Computed values

When Fr₂TaPo₃O₁₂ in R3̄m is calculated with r2SCAN, the E_form is -1.45 eV per atom.